The reaction O-H* + HfI4 → O-HfI3* + HI at a full inhibitor layer of ethanol (bound by EtOH + OH* → C2H5O* + H2O; 5.9 per nm²), less one molecule per cell, on a-HfO$_2$ slab with 6.7 surface OH per nm² (1.19 nm² surface unit cell) was studied in r2SCAN+rVV10 (remark: an unconfirmed saddle; one patch of a glass that a learned potential made), where its interatomic distance between the reacting hydrogen and iodine atoms at the transition state equals 1.68 Å, its interatomic distance between the reacting hafnium and oxygen atoms at the transition state equals 1.89 Å, its interatomic distance between the reacting oxygen and hydrogen atoms at the transition state equals 1.65 Å and its interatomic distance between the reacting hafnium and iodine atoms at the transition state equals 4.26 Å.